When B2 Co5 Si1 (I4/mcm, No. 140) is calculated with r²SCAN, the ρ_calc is 7.74 g/cm3, the E_hull (compound itself excluded from the hull) is 17 meV atom⁻¹, the cohesion energy is 5.34 eV atom⁻¹ and the D(EF) is 0.35 per eV per atom. When Al6 Cd1 Ga3 Hg3 Ir8 Pd3 (Pmm2, No. 25) is calculated with GGA-PBEsol, the magnetic moment per atom is 0.00 μB/atom. When Hf1 Ru8 Si7 (R-3m, No. 166) is calculated with r²SCAN, the magnetic moment per atom is 0.00 μB/atom. We ran r²SCAN on Fe2Co2NiAl5 (R-3m) and found that its cell volume per atom is 11.3 Å^3/atom. We ran r²SCAN on InGa3Ge2S2 (Pc) and found that its ρ_calc is 4.73 g/cm3, its E_hull (compound itself excluded from the hull) is 27 meV atom⁻¹ and its cohesion energy is 3.42 eV atom⁻¹. When ordered Mg0.25Zn0.75O (Pmn2_1, No. 31) is calculated with r2SCAN's harmonic phonons, the zero-point renormalization of the band gap at fixed lattice parameters (r2SCAN phonons) is -287 meV and the vibrational correction to Eg at 300 K and fixed lattice constants from r2SCAN lattice dynamics is -358 meV. We ran r²SCAN on the (001) surface plane of Er2 K3 Rh1 S6 (C2/m, No. 12) and found that its surface formation energy is 0.58 J/m2. When Hf2 K2 O7 Sn1 (Pnma, No. 62) is calculated with r²SCAN, the ρ_calc is 6.44 g/cm3, the E_hull (compound itself excluded from the hull) is 7 meV atom⁻¹ and the cohesion energy is 5.96 eV atom⁻¹. We ran r²SCAN on Ga1 N1 Ti3 (Cmcm, No. 63) and found that its bulk elastic modulus is 167 GPa. When the (111) surface plane of Al1 Ru4 Sc1 Si1 Ti1 (P4/mmm, No. 123) is calculated with r²SCAN, the WF is 4.03 eV. We ran HSE06+D3 on Sb2Se3 (diantimony triselenide) (P2_1/c, No. 14) and found that its theoretical Eg (direct) is 1.24 eV, its theoretical band gap including spin-orbit coupling is 1.06 eV, its ρ_calc is 6.16 g/cm3 and its E_hull (compound itself excluded from the hull) is 31 meV atom⁻¹. In experiments on Sb2Se3 (orthorhombic, Pnma), the density is 5.81 g/cm³ (298 K). In experiments on Sb2Se3 (phase not stated), the smallest direct gap is 1.17 eV (polycrystal, stoichiometric) and the band gap is 1.2 eV (direct, approximate). We ran HSE06 with spin-orbit coupling where it matters, at 300 K on Be1 Cd1 Te2 (Pmc2_1, No. 26) and found that its density of states effective mass of holes calculated with the HSE06 hybrid functional is 0.41 m₀. When the (10-1) surface of Tl3NdSe3 (P21/m) is calculated with r2SCAN+rVV10, the surface formation energy is 0.27 J/m2. We ran r²SCAN on Mg1 N4 Ta2 Zr1 (P-3m1, No. 164) and found that its magnetic moment per atom is 0.00 μB/atom. When YBiO3 (R3c) is calculated with DD-r2SCANH with spin-orbit coupling, the excess of the smallest direct bandgap over the fundamental bandgap at the DD-r2SCANH level is 0.14 eV. When Li2 Pd2 Y1 (P4/mmm, No. 123) is calculated with r²SCAN, the E_f is -0.56 eV atom⁻¹.